Simulation summary

the gas-phase reaction VCl4 + H2O → VCl3(OH) + HCl was studied in ωB97M(2)//PBE0-D3(BJ) (remark: not checked against measurements), where its reaction enthalpy at 298 K equals 10.8 kJ/mol.
Si on Ga's site next to a vacancy of In in InGaZnO4 (P2/m) (Ga and Zn ordered in rows, charge -1, spin 1/2, on the In site with 6 O at a mean 2.19 Å, about C1 symmetry, nucleus: Zn with 5 O at 1.96 to 2.18 Å, 2.02 Å from the atom with the most spin) was studied in HSE06 (remark: the isotropic part lacks core polarization), where its isotropic part of the zinc-67 hyperfine coupling equals -19.9 MHz and its axial hyperfine parameter b(⁶⁷Zn) (where A∥ = a + 2b) equals 2.01 MHz.
A Ga atom (bonded to 4 O; 2.99 Å from the defect) at an O vacancy holding one H (charge +1; as H on metal; the missing O was bonded to 3 In and 1 Ga; nearest metals Ga at 1.8 Å, In at 2.3 Å, In at 2.4 Å, Ga at 3.2 Å and In at 3.3 Å) in amorphous In-Ga oxide (In:Ga = 1:1) was studied in HSE06 on r2SCAN geometries (remark: such values missed their lab check; a learned potential made the glass), where its ⁷¹Ga quadrupolar coupling constant C_Q equals 10.4 MHz.
the gas-phase dissociative electron attachment e⁻ + HfCl(NMe2) → HfCl + NMe2⁻ was studied in B2GP-PLYP-D3(BJ)//ωB97X-D3(BJ) (remark: not checked against measurements; the spin-orbit correction may lower a closed shell slightly too much; spin-contaminated), where its thermochemical reaction threshold ΔE(0 K) equals 3.78 eV.
Within r2SCAN, Y_Be in wurtzite beryllium monoxide (P6_3mc, No. 186) is found to have an Y site-projected magnetic moment inside the PAW augmentation sphere, defect charge -2 of 0.52 μB.
Within r2SCAN, an O atom (bonded to 2 In and 2 Zn; 2.87 Å from the defect) at an O vacancy holding one H (charge +1; as H on metal; the missing O was bonded to 3 In and 1 Zn; nearest metals Zn at 2.0 Å, In at 2.2 Å, In at 2.2 Å, In at 2.7 Å and Zn at 3.3 Å) in a-InZnO (In:Zn = 1:1) (remark: not checked against measurements; a learned potential made the glass; without the cell's charged background, about 0.2 eV higher per unit of positive charge; with the core hole its sign may differ) is found to have an initial-state O 1s binding energy relative to the average for oxygen in the defect-free film of 0.26 eV and a change in the atom's initial-state O 1s binding energy on introducing the defect of 0.25 eV.
Within r2SCAN+rVV10, Hf(NMe2)4 adsorbed on hydroxylated anatase TiO2(001), with 4.7 terminal OH per nm² (molecularly adsorbed at 0.78 per nm²) (remark: not checked against measurements; the real surface's reconstruction is left out; at best metastable, as a reacted form is lower in r2SCAN+rVV10) is found to have an adsorbate binding energy Eb (more negative = stronger binding) of -2.13 eV.
Within HSE06 on r2SCAN geometries, an O atom (bonded to 3 In and 1 Zn at 2.01 to 2.33 Å) in amorphous In-Ga-Zn oxide (In:Ga:Zn = 3:1:2) (defect-free, quenched sample 1) (remark: such values missed their lab check; a learned potential made the glass) is found to have a ¹⁷O NMR quadrupolar coupling parameter C_Q of 4.09 MHz.
W at the (11-23)[1-100] symmetric tilt grain boundary of hcp Ru (1 solute atom per 0.83 nm²) was studied in RPBE (remark: only its sign in r2SCAN was checked against measurements), where its Rice-Wang change in work of separation per solute atom, solute left in its as-cleaved position (negative if embrittling) equals 0.61 eV.
dual cation-doped m-Hf0.5Zr0.5O2 (P21/c) with La on 12.5% and Ce on 6.25% of cation sites and charge-compensating vacancies on 3.12% of O sites (fully relaxed, single Hf13Zr13La4Ce2O62 SQS) was studied in PBEsol (remark: not checked against measurements; the polar phase is strongly distorted), where its ΔE relative to the polar Pca2_1 phase equals 25.5 meV per formula unit.
Within r2SCAN+rVV10, the removal of one surface atom as AlF3(g) on F-covered AlN(10-10) at a coverage of 19.4 F atoms/nm², starting from the clean surface (simulation cell with a 0.93 nm² cross-section parallel to the surface) (remark: not checked against measurements; a rebuilt layer, which a real surface needn't reach; an upper bound) is found to have an energy of removal at the most favourable site found, using surface ligands where any are needed of 3.42 eV.
H2S on the bare tantalum (110) surface (molecularly adsorbed at 0.81 per nm²) was studied in r2SCAN+rVV10 (remark: at best metastable, as a reacted form is lower in r2SCAN+rVV10), where its energy cost of deforming the surface to its adsorbed geometry equals 0.09 eV, its ΔE_def of the adsorbate equals 0.02 eV, its interaction energy of the deformed adsorbate and surface equals -1.48 eV, its change in nonlocal dispersion energy on adsorption equals -0.22 eV, its ΔZPE of adsorption equals 0.10 eV and its top harmonic vibrational wavenumber of the adsorbate equals 2450 1/cm.
tetragonal (P42/nmc) ZrO2 with Ti on 3.12% of the cation sites (stress-free, one quasi-random Zr31TiO64 cell) was studied in r2SCAN+rVV10, where its effective coordination of Ti atoms equals 4.1, its average bond length of Ti equals 1.881 angstrom, its effective coordination of Zr atoms equals 6.7, its average bond length of Zr equals 2.153 angstrom, its effective coordination of O atoms equals 3.2 and its average bond length of O equals 2.142 angstrom.
The reaction Ge2H6(g) → Ge2H5* + H* (dissociative adsorption) at the two atoms of one dimer (bare Si and bare Si) on otherwise H-terminated Si(001)-(2×1) (cell cross-section 2.36 nm² parallel to the surface) was studied in HSE06-D3(BJ)//r2SCAN+rVV10 (remark: not checked against measurements), where its energy of adsorption before reaction, with negative values for bound states equals -0.67 eV and its energy change on going from the separated reactants to the product equals -2.84 eV.
Within RPBE on rescaled r2SCAN geometries, F bound to the Ti vacancy in orthorhombic TiSi2 (titanium disilicide) (Cmcm, No. 63) (F next to 1 Si, host Si displaced off the lattice sites, including the vacancy's formation, F taken from F2 gas, removed Ti referred to the pure element) (remark: not checked against measurements) is found to have a dissolution energy neglecting zero-point vibrations of 1.57 eV and a solution energy with zero-point vibrational energy (ZPVE) evaluated at the r2SCAN level of 1.60 eV.
Within optB88-vdW//rev-vdW-DF2, C2H5(ads) → C2H4(ads) + H(ads) on RuAl(100) (Al termination, Al precoverage 9.3 nm⁻²) (1.07 nm² of surface per periodic cell) (remark: the same calculation in rev-vdW-DF2 missed its lab check on clean surfaces' barriers) is found to have an activation barrier relative to the adsorbed reactant of 1.62 eV, a reverse activation energy relative to the separately adsorbed products of 1.15 eV and a TS energy shift, covered minus clean surface, gas-referenced of 0.57 eV.
Within PBEsol ΔSCF on r2SCAN geometries, a Hf atom (bonded to 5 O at 2.09 to 2.20 Å and 1 B at 2.36 Å; bonded to the added B; 2.7 Å into the orthorhombic Hf0.5Zr0.5O2 from the electrode's outer plane that the polarization points towards) at interstitial B (1.6 Å into the orthorhombic Hf0.5Zr0.5O2 from the electrode's outer plane that the polarization points towards) in a stack of orthorhombic Hf0.5Zr0.5O2 between TiN(111) electrodes with 5.6 more O per nm² (remark: atoms' shifts narrowly missed their lab check; one small model of the interface; the oxide has a head-to-head domain wall; includes a wider rearrangement of the stack; atoms move off their sites; a final state screened by an electron from the metal, up to 1 eV under the poorly screened one; the oxide's binding energies are probably too high) is found to have a Hf 4f BE shift vs. HfF4(g) (solid from EF, gas from E_vac) of -9.10 eV.
Within HSE06, W_Ge in tetragonal germanium(IV) oxide (global-minimum configuration found for each charge state) (remark: not checked against measurements) is found to have a minimum principal component of the elastic dipole tensor, charge state +2, Fermi level at the valence band maximum (positive for expansion) of 4.8 eV, an elastic dipole tensor, middle principal component, q = +2, EF at VBM, positive if the defect expands the lattice of 12.3 eV and a P1 in the +2 charge state for EF = Ev (elastic dipole principal values ordered P1 ≥ P2 ≥ P3, positive for dilatation of the crystal) of 16.4 eV.
Within optB88-vdW//rev-vdW-DF2, the elementary step CH2NH* + * → CHNH* + H* on Mo(110) (remark: not checked against measurements) is found to have a ΔE of reaction with adsorbates at infinite separation of -0.60 eV.
a-HfO2/a-In3GaZn2O8 interface with a nearby oxygen vacancy (layer: amorphous In3GaZn2O8, distance from interface 1: 0.5 Å, bonded atoms: 1 Ga + 1 Hf + 1 Zn) was studied in HSE06 (remark: one site in one model; this method missed its lab check), where its A_iso(69Ga) of the atom with the highest spin population, q = +1 equals 1025.9 MHz.
Within r2SCAN+rVV10, the band of the antisymmetric Si-H stretch of SiH3 bonded to N (one mode per cell) at the reacting site after the step N-H* + SiH3(NiPr2) → N-SiH3* + HNiPr2 on β-Si3N4(0001) with surface densities of 6.0 nm⁻² for NH2 and 6.0 nm⁻² for NH (cell covering 1.5 square nanometres) (remark: such values missed their lab check in r2SCAN+rVV10; the product may have lower forms) is found to have a harmonic vibrational frequency of 2156 1/cm, an anharmonic wavenumber estimated from a Morse potential of 2078 1/cm and a harmonic frequency with H replaced by D of 1553 1/cm.
Within PBEsol, the band of the antisymmetric Si-C stretch of CH3 bonded to Si (mixed with the skeletal bend at Si bonded to two C, Cl and O; rock of CH3 bonded to Si; one mode per cell) at the reacting site after the step O-H* + SiMe3Cl → O-SiMe2Cl* + CH4 on α-cristobalite SiO2(101) with 4.9 single silanols per nm² (1.6 nm² cell) (remark: the product may have lower forms) is found to have an average length of the stretching bonds of 1.845 angstrom.
Within r2SCAN with semicore states, an O atom (bonded to 1 In, 2 Ga and 1 Zn at 1.86 to 2.24 Å) in amorphous In-Ga-Zn oxide (In:Ga:Zn = 2:1:2) (defect-free, quenched sample 2) (remark: such values missed their lab check; a learned potential made the glass) is found to have a ¹⁷O NMR quadrupolar coupling parameter C_Q of -3.38 MHz.
Within HSE06 ΔSCF on r2SCAN+rVV10 geometries, an N atom (bonded to 2 C and Hf, and to Hf of the surface; one of 2 alike) of intact adsorbed Hf(NMe2)4 on HfO2(-111) (monoclinic, hydroxylated, 2.3 terminal OH nm⁻² + 2.3 bridging OH nm⁻²) (coverage 0.76 × 10¹⁴ cm⁻²) (remark: its lab check passed, but had no case like this; at best metastable, as a reacted form is lower) is found to have a N 1s BE (vs. E_vac of the adsorbate-free surface, one-point calibration to experiment) of 402.84 eV.